Computed values

With rev-vdW-DF2, we obtain for WAsI (Pm) (-1.5% biaxial strain in the (001) plane) a mean density of states in a window of roughly ±0.4 eV centred on E<sub>F</sub> of 0.518 states/eV per atom, a strain energy of 5.228 meV/atom and an avg. in-plane stress (+ = tension) of -2.369 GPa.